Calculated properties

Formula & Case & Functional & Remark & Result \\
\hline
Cu(111) (clean surface) & ordered monolayer of the carboxylic acid C13H10O2 (R-COOH → RCOO* + ½ H2, R = biphenyl-4-yl), 4.55 molecules/nm², 2 per cell & rev-vdW-DF2 & this kind of calculation missed its lab check; such changes were mostly too negative & work function change upon coating -1.40 eV \\
bare m-HfO₂(001) surface & ordered monolayer of the carboxylic acid C5H10O2 (R-COOH → RCOO* + H*, R = butyl, H* on a surface anion), 3.79 molecules/nm², 1 per cell & optB88-vdW on rev-vdW-DF2 geometries & this kind of calculation missed its lab check; such changes were mostly too negative; includes a rearrangement of the surface & WF shift vs. uncoated substrate (flat-band vacuum-level step) -1.83 eV \\
clean α-Al₂O₃(0001) surface & ordered monolayer of the thiol C11H24S (R-SH → RS* + H*, R = undecyl, H* on a surface anion), 2.56 molecules/nm², 1 per cell & BEEF-vdW on rev-vdW-DF2 geometries & this kind of calculation missed its lab check; such changes were mostly too negative & WF shift vs. uncoated substrate (flat-band vacuum-level step) 0.27 eV \\